Calculated properties

crystal, symmetry, method, L* (CIELAB colour), color coordinate a*, colour coordinate b*, CIELAB chroma C*
CaAu2, No. 74, r2SCAN, 79, -7, 1, 7
Y2Ir5InGa2, P4/mbm, r2SCAN, 79, -2, 7, 8
MoAlGe, P3212, r2SCAN, 73, 1, -1, 2
Sr2NiZn3, Pmm2, r2SCAN, 85, -2, 6, 7
LaNiSi, P63/mmc, r2SCAN, 74, 0.00, 3, 3
Ag2Pt2O7, No. 227, r2SCAN, 54, 15, 5, 16
LaIrSi, No. 14, r2SCAN, 74, 0.00, -1, 1
CaCoSi3, No. 65, r2SCAN, 67, 3, -7, 8
Ag2Au3In2, No. 12, r2SCAN, 92, -2, 4, 4
Mg2Cu3Al, No. 194, r2SCAN, 87, -3, 0.00, 3
NiZnP, No. 216, r2SCAN, 65, -4, -4, 5
Y2AuZn16, No. 160, r2SCAN, 80, 0.00, -5, 5